Computed values

r2SCAN meta-GGA run on Mn2Cu4GaAl in R-3m finished: rms Fermi velocity = 8.74 10⁵ m/s, difference in squared plasma frequency (majority spin minus minority spin) = 25.3 eV²
r²SCAN+rVV10 run on trigonal potassium indium sulfide KIn₂S₃ in P3̄m1 finished: formation energy = -0.95 eV atom⁻¹